At the PBEsol, with the gap widened to HSE06's level, Cd4BeTe5 [I-4] (carriers: electrons) shows an optical dielectric constant ε$_{∞}$ with the gap opened to match HSE06 of 7.2 and a static dielectric constant with the band gap corrected to the HSE06 value of 10.2.
At the PBEsol, with the gap widened to HSE06's level, CdZnTe$_{2}$ [I$\bar{4}$2d, no. 122] (carriers: holes) shows an optical dielectric constant ε$_{∞}$ with the gap opened to match HSE06 of 7.4 and a static dielectric constant with the band gap corrected to the HSE06 value of 10.2.
According to PBEsol, with the gap widened to HSE06's, corundum-type In2O3 [R-3c] (carriers: electrons) has an optical dielectric constant ε$_{∞}$ with the gap opened to match HSE06 of 4.3 and a static dielectric constant with the band gap corrected to the HSE06 value of 12.2.